Computed values

r2SCAN meta-GGA predicts that tetragonal La₂AuCu₂ (P4/mbm, No. 127) has a lattice constant a of 7.592 Å and a lattice constant c of 3.953 Å.

r2SCAN meta-GGA predicts that orthorhombic BaMgAuGa₂ (Imm2, No. 44) has a lattice constant a of 4.458 Å, a lattice constant b of 4.627 Å, a lattice constant c of 11.47 Å, a density of 6.994 g/cm³, a mean distance to the nearest neighbour of 2.852 Å and a shortest distance between two atoms of 2.691 Å.

BEEF-vdW predicts that the tetragonal MnCo₄ (110) surface (I4/m, No. 87) (t_film = 7.7 Å) (remark: doubtful: it includes the strain energy of another functional's geometry) has a surface energy of 2.41 J/m2.

HSE06 hybrid DFT gives the neutral P self-interstitial in trigonal ordered K₁.₅Na₀.₅PO₃F (P3̄m1, No. 164) (supercell size: 42 atoms) a largest shift of a host atom of 1.136 Å.

WC predicts that rhombohedral Ta₅Nb₂C₇ (R3̄m, No. 166) has a density of states within about 0.4 eV of the Fermi level of 0.327 states/eV per atom.

DFT (PBEsol) predicts that a (110)-oriented film of lanthanum dititanate (thickness t ≈ 12 Å (ordered-cell indices), S substitution at the outermost O sites) has an ionization potential of 6.42 eV.

r2SCAN+D3(BJ) predicts that a neutral Sr-site vacancy in rhombohedral SrCa₂TeO₆ (R3̄, No. 148) (40-atom simulation cell, with respect to the elemental phases) has a formation energy of 8.96 eV.

HSE06 hybrid DFT gives orthorhombic Cs₄Cu₃AgO₄ (Fmm2, No. 42) a formation energy of -0.92 eV/atom.

r2SCAN+D3(BJ)-ATM gives Au substituting for Zr in orthorhombic perovskite calcium zirconium trioxide (1 out of 8) a net spin moment of the cell of 1 μB and a largest spin moment on one atom of 0.395 μB.

HISS gives Se substituting for S (site 1 of 2) in Mg5MnS6 (C2/m) (4.17% Se) a calculated widest gap near the Fermi level of 3.674 eV, a calculated gap between filled and empty levels of 3.674 eV, a net spin moment of the cell of 20 μB and a largest spin moment on one atom of 4.623 μB.

DFT-LDA predicts that Se substituting for Al (site 1 of 2) in monoclinic strontium dialuminate (C2/c, No. 15) (1 out of 8) has a net spin moment of the cell of 1.001 μB and a largest spin moment on one atom of 0.370 μB.

r2SCAN+rVV10 gives Ta substituting for V (site 1 of 2) in SrNb2V2O11 (Cm) (1 in 4) a substitution energy of -0.85 eV.

r2SCAN-L predicts that a neutral H interstitial defect in trigonal Al₃BN₂P₂ (P3m1, No. 156) (supercell size: 32 atoms) has a density of states within about 0.4 eV of the Fermi level of 0.057 states/eV per atom.

OFR2 predicts that the monoclinic Ag₃Al (100) surface (C2/m, No. 12) (t_film = 10.0 Å) has a density of states within about 0.2 eV of the Fermi level of 0.299 states/eV per atom.

DFT-LDA predicts that the rhombohedral BaPdGe₂ (101̄0) surface (R3̄m, No. 166) (t_film = 12.4 Å) has a work function of 3.34 eV.

RPA@r2SCAN predicts that tetragonal CaZnSiGeN₄ (I4̄, No. 82) (remark: doubtful: it includes the strain energy of another functional's geometry) has a formation energy of -0.73 eV/atom.